First-principles data

L12 NbIr$_3$ by GGA-PBE -> mass per unit volume 18.44 g/cm³, mean nearest-neighbor separation 2.773 Å, cell length a 3.921 Å, average nearest-neighbor distance at the 12-coordinate Nb site 2.773 Å; vs lab value: density = 18.8 g/cm³ (L12), a = 3.89 Å (L1_2)
trigonal Al$_2$PAs (space group P3m1) by GGA-PBEsol -> mass per unit volume 3.065 g/cm³, mean nearest-neighbor separation 2.395 Å, cell length a 3.934 Å, unit-cell edge length c 6.463 Å, average nearest-neighbor distance at the 4-coordinate Al site 2.414 Å